{"compound": "amorphous indium-gallium oxide (1:2 In:Ga)", "system": "In atom (neighbours O at 2.10, 2.13, 2.15, 2.15 and 2.23 Å; nearest metal Ga at 3.18 Å; 3.82 Å from the defect) at an O vacancy holding one H (charge 0; as H on metal; the missing O was bonded to 3 In and 1 Ga; nearest metals Ga at 1.8 Å, In at 2.2 Å, In at 2.4 Å, In at 2.8 Å and Ga at 3.0 Å)", "method": "r2SCAN", "remark": "not checked against measurements; a learned potential made the glass; this method's Ga and In couplings were 30 to 70% too small in two measured radicals; the isotropic part lacks core polarization; this form is never the stable one in HSE06", "isotropic part of the ¹¹⁵In hyperfine tensor [MHz]": 97.0, "smallest-magnitude eigenvalue of the In-115 hyperfine matrix [MHz]": 94.0, "¹¹⁵In A-tensor principal value (middle by absolute value) [MHz]": 95.0, "largest-magnitude eigenvalue of the In-115 hyperfine matrix [MHz]": 102}
{"compound": "fluorite-type In2Au", "method": "r2SCAN + spin-orbit coupling + Boltzmann transport", "remark": "the same calculation in r2SCAN missed its lab check", "EMFP at 295 K (ρλ product / phonon-limited resistivity) [nm]": 13.5, "current-weighted mean electron scattering length λ_mfp at 295 K [nm]": 14.4}